Q: What does r2SCAN+U give for NiFe₂P₃O₁₂ (R-3c) (600 K) (remark: metallic, and in good metals electrons carry most of the heat; the lattice part leaves out scattering by electrons, so may be too high)?
A: The lattice thermal conductivity within one 100 nm grain (a) is 1.4 W/(m K), the lattice thermal conductivity within one 100 nm grain (b) is 1.4 W/(m K) and the lattice thermal conductivity within one 100 nm grain (c) is 1.3 W/(m K).

Q: What does r2SCAN give for W2O3(PO4)2 (Pnma) (at 600 K)?
A: The lattice thermal conductivity within one 100 nm grain (a) is 1.0 W/(m K), the lattice thermal conductivity within one 100 nm grain (b) is 2.6 W/(m K) and the lattice thermal conductivity within one 100 nm grain (c) is 1.2 W/(m K).

Q: What does r2SCAN give for double perovskite calcium magnesium tungstate (300 K)?
A: The lattice thermal conductivity within one 100 nm grain (a) is 3.7 W/(m K), the lattice thermal conductivity within one 100 nm grain (b) is 3.4 W/(m K) and the lattice thermal conductivity within one 100 nm grain (c) is 3.8 W/(m K).

Q: What does r2SCAN+rVV10 give for CuHo₂KSe₄ (Cmcm) (600 K)?
A: The lattice thermal conductivity within one 100 nm grain (a) is 1.4 W/(m K), the lattice thermal conductivity within one 100 nm grain (b) is 0.64 W/(m K) and the lattice thermal conductivity within one 100 nm grain (c) is 0.73 W/(m K).

Q: What does r2SCAN+U give for FeMn₂SbO₆ (P2₁/c) (600 K)?
A: The lattice thermal conductivity within one 100 nm grain (a) is 1.8 W/(m K), the lattice thermal conductivity within one 100 nm grain (b) is 1.9 W/(m K) and the lattice thermal conductivity within one 100 nm grain (c) is 1.8 W/(m K).

Q: What does r2SCAN give for Ca2NbO3N (Cmc21) (at 300 K)?
A: The lattice thermal conductivity within one 100 nm grain (a) is 4.1 W/(m K), the lattice thermal conductivity within one 100 nm grain (b) is 4.8 W/(m K) and the lattice thermal conductivity within one 100 nm grain (c) is 6.0 W/(m K).

Q: What does r2SCAN give for YBiO3 (Pnma) (at 600 K)?
A: The lattice thermal conductivity within one 100 nm grain (a) is 2.0 W/(m K), the lattice thermal conductivity within one 100 nm grain (b) is 2.1 W/(m K) and the lattice thermal conductivity within one 100 nm grain (c) is 2.0 W/(m K).

Q: What does r2SCAN+rVV10 give for PtSeS (P3m1) (300 K)?
A: The lattice thermal conductivity within one 100 nm grain (a) is 32 W/(m K), the lattice thermal conductivity within one 100 nm grain (b) is 32 W/(m K) and the lattice thermal conductivity within one 100 nm grain (c) is 1.6 W/(m K).

Q: What does r2SCAN give for sternbergite (Fe₂AgS₃) (300 K)?
A: The lattice thermal conductivity within one 100 nm grain (a) is 1.2 W/(m K), the lattice thermal conductivity within one 100 nm grain (b) is 1.0 W/(m K) and the lattice thermal conductivity within one 100 nm grain (c) is 0.41 W/(m K).

Task: estimate the r2SCAN result for double perovskite RuTbSr₂O₆ (600 K).
Answer: lattice thermal conductivity within one 100 nm grain (a) 1.5 W/(m K), lattice thermal conductivity within one 100 nm grain (b) 1.5 W/(m K) and lattice thermal conductivity within one 100 nm grain (c) 1.5 W/(m K)

Task: estimate the r2SCAN result for CN (Pnnm) (600 K).
Answer: lattice thermal conductivity within one 100 nm grain (a) 68 W/(m K), lattice thermal conductivity within one 100 nm grain (b) 54 W/(m K) and lattice thermal conductivity within one 100 nm grain (c) 160 W/(m K)

Q: What does r2SCAN give for PtCuF₆ (P-1) (600 K)?
A: The lattice thermal conductivity within one 100 nm grain (a) is 1.6 W/(m K), the lattice thermal conductivity within one 100 nm grain (b) is 1.6 W/(m K) and the lattice thermal conductivity within one 100 nm grain (c) is 1.7 W/(m K).